Simulation summary

transition-state theory on optB88-vdW//r2SCAN+rVV10 predicts that the reaction O-H* + SiMe3(NEt2) → O-SiMe3* + HNEt2 (SiMe3(NEt2) = (diethylamino)trimethylsilane) on a-SiO2 (4.1 OH/nm²) (1.45 nm² cell, gas at 10 Pa) (remark: r2SCAN+rVV10 missed its lab check on sticking probabilities; one patch of a glass that a learned potential made; the reference surface relaxed to a lower form; the slab has a lower form) has a log10 of the reverse rate constant in s⁻¹ (250 °C) of 1.4 and a log10 of the reaction probability per collision (250 °C) of -0.4.
HSE06//r2SCAN+rVV10 predicts that a rearranged form of fluorinated wurtzite ZnO(10-10), with F (1.34 nm² cell) has a highest occupied level of the slab's upper half (relative to vacuum) of -8.47 eV and a lowest unoccupied level of the slab's upper half (relative to vacuum) of -5.35 eV.
RPBE ΔSCF on r2SCAN+rVV10 geometries gives an F atom (bonded to Si, and to Ti of the surface; one of 2 alike) of intact adsorbed SiF4 on bare C54-TiSi2(001) (coverage 0.64 per nm²) (remark: its lab check passed, but had no case like this; the thin slab distorts; the surface is metastable, as it has a lower form; a bond of the surface opens) a core-level F 1s binding energy (from the Fermi level, calibrated to one measured line) of 685.65 eV.
DFT-HSE06 gives a N-on-O substitution (N_O) in monoclinic ZrO2 in P2_1/c, No. 14 (in its lowest form at each charge) (remark: not checked against measurements) a relaxation volume (charge -1, Fermi level at the valence band top) of 2.0 Å³, a relaxation volume (charge -1, Fermi level at the conduction band bottom) of 2.5 Å³, a slope of the formation energy with tensile biaxial strain in the (001) plane (charge -1, Fermi level at the valence band top) of -73 meV/% and a slope of the formation energy with tensile strain under uniaxial stress along [100] (charge -1, Fermi level at the valence band top) of -51 meV/%.